{"formula": "Sn2CGe", "sg": "#156", "case": "+2% uniaxial strain along [0001], other dimensions held", "xc": "DFT-PBE", "mean NN distance [angstrom]": 2.365, "shortest Ge–neighbor distance in the first coordination shell [angstrom]": 2.589, "maximum distance from Ge to its first-shell neighbors [angstrom]": 2.737}
{"formula": "potassium tritelluride", "sg": "#62", "case": "+1.2% shear strain between [010] and [001]", "xc": "DFT-PBEsol", "mean NN distance [angstrom]": 3.098, "shortest K–neighbor distance in the first coordination shell [angstrom]": 3.465, "maximum distance from K to its first-shell neighbors [angstrom]": 3.912}
{"formula": "B11 TiCu", "case": "+1.5% biaxial strain in the (110) plane, other dimensions held", "xc": "DFT-PBEsol", "mean NN distance [angstrom]": 2.576, "shortest Ti–neighbor distance in the first coordination shell [angstrom]": 2.619, "maximum distance from Ti to its first-shell neighbors [angstrom]": 3.176}
{"formula": "In6Al2N7As", "sg": "Cm", "case": "+1.12% shear strain between [001] and [010]", "xc": "DFT-PBE", "mean NN distance [angstrom]": 2.100, "shortest As–neighbor distance in the first coordination shell [angstrom]": 2.498, "maximum distance from As to its first-shell neighbors [angstrom]": 2.568}
{"formula": "copper aluminum oxide", "sg": "#99", "case": "on the lattice of CuGaO2", "xc": "PBE+D3(BJ)", "mean NN distance [angstrom]": 1.972, "mean Al-site bond distance (CN = 4) [angstrom]": 1.969}
{"formula": "ordered Hf0.25Zr0.75O2", "sg": "#38", "case": "-3% biaxial strain in the (001) plane, other dimensions held", "xc": "DFT-r2SCAN", "mean NN distance [angstrom]": 2.043, "shortest Zr–neighbor distance in the first coordination shell [angstrom]": 2.047, "maximum distance from Zr to its first-shell neighbors [angstrom]": 2.052}
{"formula": "MnP-type platinum monogermanide", "case": "+2.25% shear strain between [001] and [010]", "xc": "DFT (LDA)", "mean NN distance [angstrom]": 2.475, "shortest Ge–neighbor distance in the first coordination shell [angstrom]": 2.475, "maximum distance from Ge to its first-shell neighbors [angstrom]": 2.651}
{"formula": "WC-type NbN", "sg": "P-6m2", "case": "+3% biaxial strain in the (0001) plane, other dimensions held", "xc": "DFT-PBEsol", "mean NN distance [angstrom]": 2.255, "shortest Nb–neighbor distance in the first coordination shell [angstrom]": 2.255, "maximum distance from Nb to its first-shell neighbors [angstrom]": 2.255}